Calculated properties

ErRh3Ge2 (Imma, no. 74)
functional: r²SCAN
shear modulus: 84 GPa
Young's modulus: 215 GPa

L12 VPt3
functional: r²SCAN
shear modulus: 116 GPa
Young's modulus: 302 GPa

RbAl7O2N6 (Cmc2_1, no. 36)
functional: r2SCAN+rVV10
density: 3.56 g/cm³
energy above competing phases: 61 meV/atom
cohesive energy: 5.75 eV/atom

AgZn3GaS5 (P1, no. 1), (0 1 2) surface plane
functional: r²SCAN
surface energy: 0.46 J/m2

Y3IrC (Cmcm)
functional: r²SCAN
formation energy: -0.56 eV/atom

Sr3(AsO4)2 (R-3m, no. 166)
functional: a search for surface states (r2SCAN)
remark: may differ on a face or cut of like energy
calculated reach of filled surface states into the gap: 0.03 eV

MgAs2 (I4122)
functional: G₀W₀@r2SCAN (with r2SCAN's spin-orbit coupling added)
calculated least direct gap by G0W0 with spin-orbit coupling: 1.70 eV
calculated excess of the least direct gap over the band gap by G0W0 with spin-orbit coupling: 0.00 eV

CdAl3SiP5 (P21), Cd vacancy
functional: the study of a defect (r2SCAN, against HSE06's band edges, with one trapped carrier's self-interaction removed)
defect's formation energy in mid-gap, under the growth that favours it: 1.93 eV

LaCo4AlO3N (P4mm, no. 99)
functional: r²SCAN
volume: 11.4 Å³/atom

Ge3As2Te6 (Cm, no. 8)
functional: rev-vdW-DF2
volume: 28.6 Å³/atom

LiScSiO4 (Pnma)
functional: HSE
magnetic moment: 0.00 μB/atom

AgAl(CO3)(OH)2 (Imma)
functional: r²SCAN
magnetic moment: 0.00 μB/atom

Cs2Sn(IO3)6 (R-3)
functional: HSE
calculated least direct gap: 4.71 eV
calculated band gap with spin-orbit coupling: 4.57 eV

CaPd9Hg2 (I4/mmm)
functional: r²SCAN
bulk modulus: 137 GPa

MgZn2Te3 (I-4m2, no. 119)
functional: r2SCAN with spin-orbit coupling
split-off energy of the valence edge in r2SCAN: 0.849 eV
spin splitting at the valence edge in r2SCAN: 0.000 meV
linear coefficient of the valence edge's spin splitting in r2SCAN: 0.02 eV Å
share of Rashba's pattern in the valence edge's spins in r2SCAN: 0.00 %
spin splitting at the conduction edge in r2SCAN: 0.000 meV

TiF4 (I4/mmm), no spin
functional: r2SCAN+rVV10
formation energy: -3.61 eV/atom
experimental value: TiF4 (Pnma): formation enthalpy -1650.1 kJ/mol (298 K)

PbGd4Se3 (I4/mmm)
functional: r2SCAN+rVV10
bulk modulus: 73 GPa

La9In3C2 (P-3m1, no. 164)
functional: r2SCAN+rVV10
volume: 29.5 Å³/atom

Tl2Hf4N3 (P-3m1, no. 164), (0001) surface plane
functional: r²SCAN
work function: 4.27 eV

Ac2CuO4 (I4/mmm)
functional: r²SCAN
bulk modulus: 139 GPa

W12Ni23 (Pmm2, no. 25), no spin
functional: r²SCAN
density: 13.66 g/cm³
cohesive energy: 5.76 eV/atom
states at Fermi level: 0.557 per eV per atom

Hf7N8 (Fm-3m, no. 225)
functional: r²SCAN
density: 12.39 g/cm³
energy above competing phases: 19 meV/atom
cohesive energy: 7.41 eV/atom
states at Fermi level: 0.22 per eV per atom

SrCu2Al3 (P6/mmm)
functional: r²SCAN
shear modulus: 61 GPa
Young's modulus: 147 GPa

Pb3Sn7O20 (Cmmm, no. 65)
functional: r²SCAN
volume: 12.7 Å³/atom

NiGaAl (F-43m, no. 216), (1 1 0) surface plane, no spin
functional: r²SCAN
work function: 4.62 eV

Sc3BO6 (Pnma, no. 62), (0 1 1) surface plane
functional: r²SCAN
surface energy: 1.48 J/m2

Y2AsN (Pnma)
functional: r²SCAN
formation energy: -1.75 eV/atom

Fe4Pt3Au (I4/mmm, no. 139), (1 0 1) surface plane
functional: r²SCAN
surface energy: 1.73 J/m2

Y2C2Sb (C2/m), (11-2) surface
functional: r2SCAN+rVV10
surface energy: 0.71 J/m2

CdZnS2 (P-4m2, no. 115)
functional: HSE
volume: 22.6 Å³/atom

Ti2Sn2F15 (P1, no. 1)
functional: r2SCAN+U+rVV10
volume: 15.5 Å³/atom

CoRuP2 (P2_1, no. 4)
functional: r²SCAN
density: 7.37 g/cm³
energy above competing phases: 1 meV/atom
cohesive energy: 5.04 eV/atom
states at Fermi level: 0.20 per eV per atom